Formula & Space group & System & experiment & Method & Bulk modulus [GPa] \\
\hline
hexagonal AgInSb$_{2}$ & P$\bar{6}$m2, No. 187 & - & - & MACE-MPA-0 (machine-learned potential) & 51 \\
hexagonal RuTiCN & P6$_{3}$mc, No. 186 & - & - & MACE-MPA-0 (machine-learned potential) & 191 \\
rhombohedral Zr$_{5}$C$_{2}$N$_{3}$ & R$\bar{3}$m, No. 166 & - & - & MACE-MPA-0 (machine-learned potential) & 258 \\
ZrNb3Si4 & Pm & - & - & PET-MAD-S 1.6 (machine-learned potential) & 176 \\
tetragonal NbTiN$_{2}$ & P4/mmm, No. 123 & - & - & MACE-MPA-0 (machine-learned potential) & 280 \\
rock-salt InAs & - & - & bulk modulus 40.6 GPa (rock-salt, high-pressure phase, extrapolated to zero pressure, EDXD) & DFT (PBE) & 62 \\
Ru & Fm-3m & - & Ru (P63/mmc): bulk modulus 320.8 GPa (298 K, isothermal) & DFT (PBE) & 306 \\
trigonal HgMg$_{2}$SeTe$_{2}$ & P3m1, No. 156 & - & - & SevenNet-l3i5 (machine-learned potential) & 35 \\
cubic CdS & F$\bar{4}$3m, No. 216 & using the CdSe cell parameters & unstrained CdS (P63mc): bulk modulus 62 GPa & DFT (PBEsol) & 32 \\
hexagonal LaMg$_{2}$Al$_{3}$ & P6/mmm, No. 191 & using the LaPd$_{2}$Al$_{3}$ cell parameters & - & DFT (PBEsol) & 111 \\
orthorhombic WSi$_{3}$O$_{8}$ & Pmm2, No. 25 & - & - & MACE-MPA-0 (machine-learned potential) & 253 \\
C15 YAl$_{2}$ & - & - & bulk modulus 80 GPa & DFT (PBE) & 80 \\